Computed values

At the r2SCAN meta-GGA level, TiAu6Al (C2/m) shows a density of states at the Fermi level with spin-orbit coupling of 0.30 per eV per atom.
At the r2SCAN meta-GGA level, YAu2Al3 (C2/m) shows a density of states at the Fermi level with spin-orbit coupling of 0.31 per eV per atom.
At the r2SCAN meta-GGA level, ZrTa2Ga4 (I4/mmm) shows a density of states at the Fermi level with spin-orbit coupling of 0.19 per eV per atom.
At the r2SCAN meta-GGA level, filled skutterudite LaOs4P12 shows a density of states at the Fermi level with spin-orbit coupling of 0.35 per eV per atom and a cohesive energy per atom with spin-orbit coupling (SOC) of 5.15 eV per atom.
According to r2SCAN meta-GGA, DyPtIn (P-62m) has a density of states at the Fermi level with spin-orbit coupling of 0.74 per eV per atom.
According to r2SCAN+rVV10, RbPa2Se5 (Immm) has a density of states at the Fermi level with spin-orbit coupling of 0.56 per eV per atom.
According to r2SCAN meta-GGA, Zr2Pt9In (P4/mmm) has a density of states at the Fermi level with spin-orbit coupling of 0.36 per eV per atom.
According to r2SCAN meta-GGA, Hf2FeP2 (P63/mmc) has a density of states at the Fermi level with spin-orbit coupling of 0.49 per eV per atom and a cohesive energy per atom with spin-orbit coupling (SOC) of 5.70 eV per atom.
At the r2SCAN meta-GGA level, Hf4MoGe3 (I4/mcm) shows a density of states at the Fermi level with spin-orbit coupling of 0.36 per eV per atom.
At the r2SCAN+rVV10 level, AcHI (R-3m) shows a density of states at the Fermi level with spin-orbit coupling of 0.14 per eV per atom.
According to r2SCAN meta-GGA, PtAg2Au2 (P-1) has a density of states at the Fermi level with spin-orbit coupling of 0.29 per eV per atom.
At the r2SCAN meta-GGA level, TiIrGe (P-62c) shows a density of states at the Fermi level with spin-orbit coupling of 0.35 per eV per atom.